First-principles data

compound	symmetry	method	remark	computed band gap E_g [eV]
PtLi4GeO6	C2	r2SCAN	-	2.97
LiLa2TaO6 (lithium lanthanum tantalum oxide)	P21/c	HSE06	-	5.63
CaCo3P4O14	P21/c	HSE06	-	4.72
BiPt2Te3 (bismuth platinum telluride)	P-3m1	HSE06	-	0.00
TlTmGeCl6	P312	r2SCAN+rVV10	4f levels left out	3.99
Sr3Ca5Mn8O24 (strontium calcium manganese oxide)	P4/mmm	HSE06	-	2.11
BaLaAuS3 (barium lanthanum gold sulfide)	Cmcm	HSE06	-	2.53
C10H7Br3N2O	P-1	r2SCAN+rVV10	-	2.35
ordered NiGe0.25Si0.75	P21/m	HSE06	-	0.00
C4H8N2O4	Pbca	HSE06	-	6.43
Tl2ScPuSe4 (thallium scandium plutonium selenide)	P2/m	r2SCAN+rVV10	-	0.80
Cs2Hg3Sn2S8 (cesium mercury tin sulfide)	P-1	HSE06	-	2.63